Simulation summary

HSE06 gives a F–Cd defect pair (F_{N}–Cd_{Ga}) in wurtzite gallium nitride in P6₃mc (lowest-energy configuration for each charge state) (remark: not checked against measurements) a min eig(Pij), elastic dipole tensor, q = -1, EF − E_VBM = 0 (positive for expansion) of 9.1 eV, an intermediate principal value of the elastic dipole tensor (positive = expansive) for charge state -1, Fermi level at the VBM of 12.7 eV and a most positive principal value of the elastic dipole tensor for charge state -1, Fermi level pinned at the VBM (positive for an expansive defect) of 23.7 eV.

GGA-PBEsol gives the band of the Hf-Cl stretch of Cl bonded to Hf and Ir (one mode per cell) at the reacting site after the step HfCl4 → HfCl3* + Cl* on bare Ir(111) (1.0 nm² cell) (remark: the product may have lower forms) an average length of the stretching bonds of 2.402 Å.

PBE0-D3(BJ)//ωB97X-D3(BJ) predicts that the gas-phase protolysis Mo(CH2CHCH2)Cp(CO)2 + (CH3)3CNH2 → Mo((CH3)3CNH)Cp(CO)2 + CH3CHCH2 (remark: the same calculation in ωB97M-V missed its lab check on activation energies) has a 298 K activation enthalpy for the singlet channel measured from the separated-reactant asymptote of 115.3 kJ/mol.

HSE06 at r2SCAN's lattice predicts that a vacancy–N defect pair (V_{Sc}–N_{O}) in C-type scandium oxide (charge state 0, C1 symmetry) has a bond length r(N–O) in the defect centre of 1.245 Å.

r2SCAN+rVV10 predicts that layered hexagonal (held flat) AlN with Be on 25% of the cation sites and Sn on 25% of the cation sites (stress-free, one quasi-random Al24Be12Sn12N48 cell) has a crystal volume per cation-sublattice site of 21.16 Å3 and a lattice constant ratio (c/a) of 1.408.

r2SCAN-D4/SMD//B3LYP-D4 predicts that neutral Si–O bond hydrolysis in Si(OSiH₃)(OH)₂–OH (SiO₂ cluster model) in water (associative mechanism in pure water, 3 extra explicit H2O, alternative to the lowest-energy path found) (remark: this method missed its lab check) has a maximum Gibbs energy rise from the reactants or any minimum to a later transition state at 25 °C of 71.0 kJ/mol.

r²SCAN predicts that an In atom (bonded to 5 O; 3.61 Å from the defect) at an O vacancy holding one H (charge +1; as H on metal; the missing O was bonded to 2 Ga; nearest metals Ga at 1.8 Å, Ga at 2.0 Å, Ga at 2.7 Å, In at 3.3 Å and In at 3.6 Å) in non-crystalline In-Ga oxide of metal composition In:Ga = 1:2 (remark: such values missed their lab check, which had only other elements; a learned potential made the glass) has a C_Q(¹¹⁵In) of -237 MHz and an EFG asymmetry parameter η of 0.78.

HSE06 (partly with r2SCAN force constants) + T-matrix and Boltzmann transport predicts that Sr at the In position in cubic indium phosphide in F4̄3m (q = -1, defect density 1×10²⁰ cm⁻³, RTA at 300 K, without phonon-carrier scattering) (remark: the same calculation in r2SCAN missed its lab check on dopants that give free carriers; the defect's scattering is probably a little low) has a vibrational frequency below which modes carry 50% of the phonon heat flux of 1.7 THz and a phonon mean free path Λ corresponding to a normalized cumulative thermal conductivity of 50% of 210 nm.

HSE06 predicts that a Sr–C defect pair (Sr_{Hf}–C_{O}) in ordered Hf₀.₅Zr₀.₅O₂ in Pc (polar orthorhombic phase, Hf and Zr in alternate (001) planes, charge -1, spin 1/2, on the O site with 2 Hf and 1 Zr at a mean 2.11 Å, about C1 symmetry, nucleus: O with 1 C at 1.45 Å, 2 Zr at 2.27 to 2.28 Å and 2 Hf at 2.28 to 2.60 Å, 1.45 Å from the atom with the most spin) has a principal component of A(¹⁷O) with the smallest absolute value of 3.39 MHz, an intermediate-magnitude principal value of the ¹⁷O hyperfine tensor of 5.26 MHz, a ¹⁷O HFC principal value Aii (greatest in magnitude) of -37.5 MHz and a core contribution to the ¹⁷O Fermi contact term of 10.5 MHz.

r²SCAN gives an O atom (bonded to 2 In, 1 Ga and 1 Zn at 1.87 to 2.49 Å) in amorphous In-Ga-Zn oxide (In:Ga:Zn = 2:1:3) (defect-free, quenched sample 6) (remark: such values missed their lab check; a learned potential made the glass) a ¹⁷O quadrupole coupling constant (C_Q) of 4.04 MHz and an EFG asymmetry parameter η of 0.84.

DD-RSH-CAM gives Re at the Al position in tetragonal ordered In₀.₅Al₀.₅P in P4̄m2 (remark: spin-orbit coupling matters here, and is left out; less sure for a partly filled d or f shell; a charge may not be stable) a transition level ε(+1/+2) measured from the VBM of 0.28 eV and a transition level ε(+1/+2) measured down from the CBM of 2.09 eV.

r²SCAN gives an O vacancy near the interface of SiO₂ on the (0001) and (000-1) faces of 4H-SiC (5.0 Å deep in amorphous SiO₂ measured from interface 1, SiO₂ on the (0001) Si face of 4H-SiC) (remark: one site in one model; a metastable level in HSE06; the same calculation in HSE06 missed its lab check) a +2/+1 CTL referenced to the 4H-SiC VBM of 0.03 eV.

harmonic transition-state theory on r2SCAN+rVV10//rev-vdW-DF2 predicts that the reaction CH3CH(CH3)OH* → CH3CH(CH2)OH* + H* on Mo(110) precovered with 2.7 CH2CHCH2 per nm² (1.12 nm² cell) (remark: the same calculation in rev-vdW-DF2 missed its lab check on clean surfaces' barriers; may be too fast, as any rise to the separated fragments isn't counted) has a log10 of the forward rate coefficient in s⁻¹ at 200 °C of 2.6, a log10 of the forward rate coefficient in s⁻¹ at 300 °C of 4.3 and a log10 of the forward rate coefficient in s⁻¹ at 400 °C of 5.5.

r²SCAN predicts that Mn at an interstitial site in cubic ordered AlSb₀.₁₂₅As₀.₈₇₅ in F4̄3m (chemically ordered alloy) has a Bader charge on Mn for defect charge state q = +2 of 0.84 e, a Bader charge on Mn for defect charge state q = +1 of 0.65 e and a Bader charge on Mn for defect charge state q = 0 of 0.36 e.

HSE06 gives a Si–Ga defect pair (Si_{Al}–Ga_{Al}) in alpha-alumina (lowest-energy configuration for each charge state) (remark: not checked against measurements) a ΔV_rel (q = +1, EF = EV) of 0.3 Å3, a V_rel (q = +1, EF = CBM) of 8.6 Å3, a dΔE_f/dε for (001) in-plane biaxial strain (positive in tension), q = +1, εF = 0 at the VBM of 72 meV/%, a dE_f/dε for uniaxial stress ∥ [100] (ε > 0 in tension, q = +1, EF = E_VBM, min. over orientations) of 22 meV/% and a maximum strain derivative of the defect formation energy over orientations, uniaxial tension along [100], charge state +1, Fermi level at the VBM of 29 meV/%.

LAK on r2SCAN geometries predicts that ZnSe (F-43m) with Li on 6.25% of the Zn sites (1.4×10²¹ cm⁻³) (periodic array of neutral dopants, at the undoped r2SCAN lattice, no spin-orbit coupling) (remark: not checked against measurements) has a doping-induced valence band edge shift (aligned at the host cores) of 0.079 eV, a remaining spectral weight at the top of the valence band of 98 %, a percentage contribution of lithium to the valence band maximum (VBM) of 0.6 %, a CBM shift upon doping, with host-core alignment of 0.207 eV, a retained spectral weight at the conduction band minimum (CBM) of 96 % and a Li-projected weight of the conduction-band edge of 0.5 %.

HSE06 gives a Ge dangling bond back-bonded to three Ge atoms near the GeO₂/Ge(001) interface (0.9 Å into the Ge from interface 1, total charge 0, reaction: among the atoms of Ge• + NH3, a step that breaks Ge-Ge and N-H and forms Ge-H and Ge-N) (remark: one path at one site in one model; a more direct path may be much lower; an end point may not be fully relaxed; may include a change elsewhere in the stack; more than one step, with one saddle converged; not checked against measurements) an apparent activation energy relative to the separated neutral dangling bond and gas-phase NH₃ of 2.16 eV.

DD-PBE0 predicts that an O vacancy holding one H in amorphous In-Hf oxide (In:Hf = 5:1) (mean over sites) (remark: a learned potential made the glass; not checked against measurements; in r2SCAN it would probably ionise first at some sites) has an Ea,min of the single hop from H on metal to hydroxyl, q = +1 of 1.23 eV and a lowest Em for one H jump from metal to metal, charge +1 of 1.19 eV.

rev-vdW-DF2 gives an ordered monolayer of the carboxylic acid C3H6O2 (R-COOH → RCOO* + ½ H2, R = ethyl) on unmodified rhodium (111) (remark: this kind of calculation missed its lab check) an optimal packing density among 4.02, 4.6 and 5.36 (lowest energy per molecule) of 4.60 molecules/nm².

r2SCAN on HSE06 geometries gives a H–Mg defect pair (Hᵢ–Mg_{Hf}) in o-hafnium oxide in Pca2₁ (charge 0, spin 1/2, about C1 symmetry, nucleus: O with 3 Hf at 2.05 to 2.15 Å, 2.76 Å from the atom with the most spin) (remark: this charge is never the stable one; the electron may be partly the host's own; in a test radical the isotropic part was over 25% off the all-electron value) an isotropic hyperfine parameter a for ¹⁷O of -6.36 MHz and an anisotropic part b of the ¹⁷O hyperfine interaction (A∥ = a_iso + 2b) of -4.92 MHz.

r2SCAN-D4/SMD//B3LYP-D4 predicts that the Ge-O bond scission of GeF₃-OSi(OH)₃ by water in aqueous solution, as a cluster model of Ge silicate (pure water, 3 explicit water molecules added, via the associative pathway) (remark: this method missed its lab check) has a Gibbs energy change ΔG for forming the prereaction complex from the separated reactants at 25 °C of -1.7 kJ/mol, a relative Gibbs energy of TS1 (Ge-O formation, 25 °C, separated reactants taken as zero) of 3.8 kJ/mol, a relative Gibbs energy of intermediate 1 (adduct, 25 °C, separated reactants = 0) of -38.4 kJ/mol, a Gibbs free energy change ΔG on going from the separated reactants to the second TS (Ge–O bond formation) at 25 °C of -27.5 kJ/mol, a free energy of intermediate 2 (an adduct) with respect to the isolated reactants at 25 °C of -68.2 kJ/mol and a TS3 Gibbs energy vs. free reactants (2 H transfers, 25 °C) of -43.2 kJ/mol.

HISS predicts that a Ge vacancy with added 3 H near the interface of pseudomorphic Si0.5Ge0.5 on Si(001) (in the Si₀.₅Ge₀.₅, 3.5 Å away from interface 1) (remark: one site in one model; not checked against measurements) has a passivation energy referenced to molecular H₂ (negative = exothermic, EF at mid-gap of Si₀.₅Ge₀.₅) of -2.10 eV.

r²SCAN predicts that an In atom (bonded to 6 O; 3.91 Å from the defect) at interstitial H (charge -1; as H on metal; nearest metals In at 1.8 Å, In at 2.3 Å, Ga at 2.4 Å, Ga at 2.6 Å and Ga at 2.9 Å) in non-crystalline In-Ga oxide of metal composition In:Ga = 3:1 (remark: not checked against measurements; a learned potential made the glass; it may ionize in a larger cell; usually not the lowest form at this charge; without the cell's charged background, about 0.2 eV higher per unit of positive charge; with the core hole its sign may differ) has an initial-state contribution to the In 1s binding energy shift from the average over In atoms in the defect-free film of -0.22 eV and a ΔEB(In 1s, initial state) with respect to the same site in the defect-free cell of -0.10 eV.

r²SCAN predicts that an N atom (bonded to 5 Ti at 2.07 to 2.14 Å; in the electrode's outer plane) in a stack of TiN(001)/a-Ta₂O₅/TiN(001) stack (remark: one small model of the interface) has a q_Bader(N) in the ground state of -1.70 e.

HSE06 gives near-interface regular Si–O bond, a-La₂O₃ on a-SiO₂ (2.7 Å into the amorphous SiO2 from interface 1, total charge 0, reaction: among the atoms of Si-O + HF, a step that breaks La-F, La-O, La-O, La-O, La-F, O-Si and O-H and forms La-O, La-O, La-O, La-O, La-H, O-H and Si-F) (remark: one path at one site in one model; a more direct path may be much lower; may include a change elsewhere in the stack; the top is that of the reactants' approach, before the bond breaks; not checked against measurements) a forward activation energy of 0.91 eV and a reverse energy barrier of 0.44 eV.

ωB97M-V//ωB97X-D3(BJ) predicts that the gas-phase reaction Al(CH3CH(CH3)O)(CH3)2 + Si(NH2)(OSiH3)3 → Al(CH3CH(CH3)O)(CH3)(NH2) + Si(CH3)(OSiH3)3 (second reactant: a molecular model of an amino group on oxide; surface modeled: silicon oxynitride) (remark: not checked against measurements) has a H(products) − H(reactants) at 298 K of -30.2 kJ/mol, a reaction Gibbs free energy (T = 100 °C, p = 1 bar) of -15.4 kJ/mol, a reaction Gibbs free energy (T = 200 °C, p = 1 bar) of -12.2 kJ/mol, a reaction Gibbs free energy (T = 300 °C, p = 1 bar) of -9.0 kJ/mol and a reaction Gibbs free energy (T = 400 °C, p = 1 bar) of -6.0 kJ/mol.

optB88-vdW//rev-vdW-DF2 gives the reaction MoO2Cl* → MoOCl* + O* on Si-terminated Mo3Si(110) precovered with 8.9 O per nm² (1.35 nm² cell) (remark: the same calculation in rev-vdW-DF2 missed its lab check on clean surfaces' barriers; the surface itself rearranges; the layer rearranges into a higher form than its reference, and a lower one may exist; the layer has a lower arrangement that the search missed; the barrier may be far too high, as the path may not begin at the reactant's lowest pose) a barrier height from the adsorbed reactant to the transition state of 0.64 eV.

r2SCAN on HSE06 geometries gives Cr at the Ti position in rutile (titanium dioxide) (charge -1, spin 3/2, about D2h symmetry, nucleus: Cr with 6 O at 1.98 to 2.00 Å, part of the defect and with the most spin) (remark: transition-metal guests' couplings missed their lab check; the orbital term is left out, and may be large; in a test radical the isotropic part was over 25% off the all-electron value) a Fermi contact hyperfine coupling of ⁵³Cr of 27.4 MHz and a ⁵³Cr dipolar hyperfine coupling A_dip (A∥ = A_iso + 2A_dip) of 0.70 MHz.

DD-PBE0 on r2SCAN geometries gives a single interstitial Ir atom in a-GeO₂ (q = +3, midgap Fermi level, mean over the most stable site in each supercell) (remark: not checked against measurements; a learned potential made the glass) a dissolution energy with respect to a free Ir atom of -2.61 eV.

HSE06 predicts that Ti on In's site near the interface of amorphous HfO2 on amorphous In3GaZn2O8 (0.9 Å into the amorphous In3GaZn2O8 from interface 2, at a site bonded to 6 O) (remark: one site in one model; this method missed its lab check) has an isotropic Ti-47 hyperfine coupling constant of the atom with the largest spin density, charge state 0 of 20.6 MHz.

LC-ωPBE-D3(BJ)/SMD//B3LYP-D4 with no outer waters predicts that the aqueous equilibrium [TiO(H2O)5]²⁺ + C2H4O3 ⇌ [Ti(C2H3O3)(OH)(H2O)4]²⁺ + H2O (ligand, in any protonation state: glycolate) (remark: not checked against measurements, and ωB97M-V/SMD's mean absolute error on binding constants is 9.3 log units) has a decadic logarithm of Keq at 25 °C of -2.0.

r2SCAN+rVV10 on rev-vdW-DF2 geometries predicts that an ordered monolayer of the carboxylic acid C13H23F3O2 (R-COOH → RCOO* + ½ H2, R = 12,12,12-trifluorododecyl) on unmodified aluminum (111) (molecules packed at 3.63 per nm², 1 to a cell) (remark: not checked against measurements) has a WF of the uncoated surface of 4.17 eV.